Calculated properties

tetragonal ReTiSr2O6 in P4/mcc, tetragonal
functional: DFT-r2SCAN
D_calc: 6.88 g/cm³
cohesion energy: 6.19 eV per atom